Computed values

Calculations on the (112̄0) surface of ordered Hf₀.₅Ti₀.₅CoSb (R3m) (film 8.4 angstroms in thickness) with r2SCAN (remark: doubtful: it includes the strain energy of another functional's geometry) yield a surface energy of 1.91 J/m².